DFT results

* monoclinic HfO2 (P21/c), Lu on Hf's site next to a vacancy of O, on the O site with 3 Hf neighbours at a mean 2.08 Å, net spin 0 μB at charge +1 and 1 μB at charge 0, in a metastable form at charge 0: r2SCAN (remark: such barriers missed their lab check, and real ones can be far lower) Marcus capture barrier (electron capture at charge +1) 0.01 eV
* wurtzite AlN, interstitial N (N_i), net spin moment: 2 μB for charge +1, 1 μB for charge 0: DD-r2SCAN (remark: other motions may carry the capture; such barriers missed their lab check, and real ones can be far lower) Marcus capture barrier (electron capture at charge +1) 1.22 eV
* monoclinic ZrO2, Be-on-Zr substitution (Be_Zr), net spin moment: 1 μB for charge -1, 0 μB for charge -2: HISS (remark: it has rearranged away from the named sites; one charge is never the lowest (negative U); the host also self-traps holes; such barriers missed their lab check, and real ones can be far lower) Marcus capture barrier (hole capture at charge -2) 0.00 eV
* 4H-SiC (P6_3mc), B–vacancy defect pair (B_C–V_Si), at the h site of Si and the k site of C, spin moment 2 μB in charge state -1 and 1 μB in charge state -2: HSE06 (remark: the same atoms are lower as another defect; the carrier changes its orbital on the way; such barriers missed their lab check, and real ones can be far lower) Marcus capture barrier (electron capture at charge -1) 0.15 eV
* HfZrO4 (Pc), vacancy of O next to interstitial H, on the O site with 2 Hf + 1 Zr neighbours at a mean 2.11 Å, net spin 0 μB at charge +3 and 1 μB at charge +2: r2SCAN (remark: one charge is never the lowest (negative U); the pair isn't bound at some charges; such barriers missed their lab check, and real ones can be far lower) Marcus capture barrier (electron capture at charge +3) 0.05 eV